Calculations on rock-salt ferrous oxide (started as R-3m) with r2SCAN yield a magnetization M of 2.0 μ_B/atom. Calculations on SrFeSO2 (P4/mmm) with LDA yield a magnetization M of 0.7 μ_B/atom. With PBEsol, we obtain for RuCoPtIr (P4mm) a magnetization M of 0.4 μ_B/atom. Calculations on FeCo2Pt2 (I4/mmm) with PBEsol yield a magnetization M of 1.4 μ_B/atom. With PBE, we obtain for Pt$_3$Co$_4$Fe$_7$ (P4/mmm) a magnetization M of 2.0 μ_B/atom. With r2SCAN, we obtain for FeTiSr$_2$O$_6$ (Fm-3m) a magnetization M of 0.4 μ_B/atom. With PBEsol, we obtain for WTiHf$_2$O$_8$ (Pmmm) (remark: doubtful) a magnetization M of 0.1 μ_B/atom. Calculations on Al$_3$Ru$_2$Ti$_3$ (Pmm2) (+0.8% uniaxial strain along [100]) with r2SCAN yield a magnetization M of 0.2 μ_B/atom.